DFT results

Within DFT-PBEsol, a (010) slab of WMo₂Ge₆ (Immm, #71) (12.3 Å film) is found to have a workfunction of 4.47 eV. Within DFT-HSE06, a (101) slab of V₄WIr₅ (P4/mmm, #123) (10.8 Å film) is found to have a workfunction of 4.37 eV. The (101) surface of Ca3La4 (I4/mmm) (3.7 Å film) was studied in DFT-PBEsol (remark: doubtful: the cells may differ in a second way, such as a distortion that only some of them made, so their differences needn't come from the stated change), where its workfunction equals 2.97 eV. Within DFT-r2SCAN, a (112̄0) slab of Sc₂SbTe (R3̄m, #166) (6.2 Å film) is found to have a workfunction of 3.72 eV. Within DFT-r2SCAN, the (10-10) surface of Sr5Mg (P-62m) (12.1 Å film) is found to have a workfunction of 2.57 eV. Within r²SCAN+SOC, a (110) slab of full-Heusler YPd₂Sn (9.5 Å film) is found to have a workfunction of 3.40 eV. Within rVV10, a two-dimensional structure of MoVSe₂Te₂ (Pm, #6) (1 layer) (remark: doubtful) is found to have a workfunction of 5.50 eV. A (010) slab of TiCoAl₄ (Amm2, #38) (3.9 Å film) was studied in DFT-PBEsol, where its workfunction equals 4.34 eV. A (010) slab of TiW₂NbO₈ (Cmmm, #65) (10.3 Å film) was studied in DFT-r2SCAN, where its workfunction equals 5.02 eV. Within DFT-r2SCAN, a (100) slab of SrMgAg (P4/nmm, #129) (9.1 Å film) is found to have a workfunction of 2.97 eV. A (001) slab of TaRu₂ (I4₁/amd, #141) (18.0 Å film) was studied in DFT-PBEsol, where its workfunction equals 4.93 eV. A (110) film of Ti2CO (about 8 Å thick, with V for the outermost Ti) was studied in DFT-PBEsol, where its workfunction equals 3.84 eV. Within BEEF-vdW, a (101) film of TaCu5 (about 10 Å thick ({301} on the underlying tetragonal axes), with Pt for the outermost Cu) is found to have a workfunction of 5.22 eV. Within DFT-PBEsol, a (010) slab of AuAg₄In (Cmmm, #65) (12.5 Å film) (remark: doubtful) is found to have a workfunction of 4.36 eV. Within DFT-PBEsol, a (101) slab of RbCo₂Se₂ (I4/mmm, #139) (11.0 Å film) is found to have a workfunction of 3.71 eV. The (101) surface of Sc3Pd2 (P4/mmm) (12.8 Å film) was studied in DFT-PBEsol, where its workfunction equals 3.85 eV. A (110) slab of YPdNiIn (F4̄3m, #216) (9.3 Å film) was studied in DFT-r2SCAN, where its workfunction equals 3.37 eV. Within DFT-r2SCAN, Sb substituting for W (next to 4 S and 2 Se) in a sheet of WSSe (12.5% Sb) is found to have a workfunction of 5.24 eV. A (100) slab of Ti₅Pd (Cmmm, #65) (8.7 Å film) was studied in SG4, where its workfunction equals 4.14 eV. Within DFT-PBEsol, the (10-10) surface of FeCoSi (P-62m) (15.2 Å film) is found to have a workfunction of 4.66 eV. A (101) film of Zr2Ge (about 10 Å thick) was studied in DFT-r2SCAN, where its workfunction equals 3.37 eV. Within DFT-r2SCAN, a (112̄0) slab of Ti₄Ru (R3̄m, #166) (8.8 Å film) is found to have a workfunction of 4.30 eV. A (110) slab of Ca₃Pt₄Ga₂ (C2/m, #12) (7.8 Å film) was studied in HSEsol, where its workfunction equals 3.40 eV. A (101̄0) slab of Cs₂BiF₆ (P3̄m1, #164) (22.4 Å film) was studied in DFT-PBEsol, where its workfunction equals 5.16 eV.